Simulation summary

We ran PET-MAD-S 1.6 (machine-learned potential) on the vanadium fluoride V2F [Fmmm] and found that its formation energy is -1.16 eV per atom.
When Al2AsSb [R3m] is calculated with LDA, the volume is 25.6 Å³ per atom.
When MnAs2O6 [P-31m] (-2.4% uniaxial strain along [11-20]) is calculated with PBE, the magnetic moment is 0.56 μB per atom.
We ran PBE+D3(BJ) on AuSbTe2 [R3m] and found that its density of states within about 0.2 eV of the Fermi level is 0.599 states/eV per atom and its mean Fermi velocity is 8.073 10⁵ m/s.
We ran PET-OMAD-S (machine-learned potential) on ZnIn2Se4 (zinc indium selenide) [I-4] ((001) plane strained biaxially by +2%) (remark: without LO-TO splitting) and found that its highest zone-center phonon is 207 cm⁻¹.
When an isolated sheet of BiOI (bismuth oxyiodide) (+1% uniaxial strain along the shortest lattice vector) is calculated with LDA, the mean distance to the nearest neighbour is 2.653 Å, the height between the outermost atoms is 6.030 Å, the shortest distance from I to its first shell of neighbours is 3.324 Å, the longest distance from I to its first shell of neighbours is 4.233 Å and the transverse strain in the plane is -0.343 %.
We ran PET-OMAD-S (machine-learned potential) on Sn2GeSi [P3m1] ((0001) plane strained biaxially by +1.5%) and found that its lowest optical phonon at the zone centre (negative if imaginary) is 42.72 cm⁻¹.
We ran PBEsol on GeGa2Te4 [I-4m2] (remark: without LO-TO splitting) and found that its highest zone-center phonon is 166 cm⁻¹.